DFT results

## lanthana [R-3c, No. 167], (10-10) surface plane
r2SCAN+rVV10 results
surface energy: 1.14 J/m^2

## beryllium sulfide [P21, No. 4], (40-1) surface plane
r²SCAN results
surface energy: 0.61 J/m^2

## V3WRe5Al [I4/mmm], (100) surface
r²SCAN results
surface energy: 3.35 J/m^2

## Cu5O3 [P-3m1, No. 164], (11-20) surface plane
r²SCAN results
surface energy: 0.45 J/m^2

## ordered Sn0.1Si0.9 [P2/c, No. 13], (112) surface plane
r²SCAN results
surface energy: 1.29 J/m^2

## LiMgAu [F-43m], (110) surface
r²SCAN results
surface energy: 0.64 J/m^2

## BeGa2SiN4 [Pna21, No. 33], (100) surface plane
r²SCAN results
surface energy: 1.55 J/m^2

## rhombohedral mercury, (10-14) surface plane
r2SCAN+rVV10 results
surface energy: 0.59 J/m^2

## calcium indate [P4122, No. 91], (100) surface plane
r²SCAN results
surface energy: 1.22 J/m^2

## CuBeGePN4 [I-4], (211) surface
r²SCAN results
remark: may be polar
surface energy: 2.01 J/m^2

## yttrium disilicide [P6/mmm, No. 191], (10-11) surface plane
LDA results
surface energy: 0.78 J/m^2

## Ga2(NH2)F5 [C2], (001) surface
r²SCAN results
surface energy: 0.64 J/m^2